Q: What does r2SCAN+rVV10 give for Cs2AgAuCl6 [Fm-3m]?
A: The states at the Fermi level per eV per atom of its element (Ag 4d) is 0.23, the states at the Fermi level per eV per atom of its element (Au 5d) is 0.65 and the states at the Fermi level per eV per atom of its element (Cl 3p) is 0.22.

Task: estimate the r2SCAN+rVV10 result for LaCoSn2Bi [P4/mmm].
Answer: states at the Fermi level per eV per atom of its element (Bi 6p) 0.22